formula & symmetry & method & density [g/cm³] & mean distance to the nearest neighbour [Å] & mean distance from Cs to its 18 nearest neighbours [Å] & mean distance from Rb to its 18 nearest neighbours [Å] \\
\hline
Cs1 Mg2 P2 Rb1 & P4mm & hybrid DFT (HSE06) & 3.222 & 2.936 & 4.001 & 3.947 \\